Simulation summary

r2SCAN+rVV10 gives Sn(OH)Cl in C2/m an atomic volume of 17.1 Å³/atom.
r2SCAN meta-GGA gives PtCu2 in C2/m a ΔEf of -0.15 eV atom⁻¹.
r2SCAN meta-GGA gives Cd2Ge3O8 in C2/m an atomic volume of 11.4 Å³/atom.
r2SCAN meta-GGA predicts that Sr₂MgPt₄As₃ in #115 has an unscreened plasma energy of the conduction electrons of 3.90 eV, a minimum Drude plasma frequency over polarization directions of 3.48 eV, a lowest plasmon energy of 14.01 eV, a −ε1/ε2 at 633 nm of 0.14, an absorptance averaged over the solar spectrum in the opaque limit of 48 % and a light transmittance τv of a 10 nm layer of 39 %.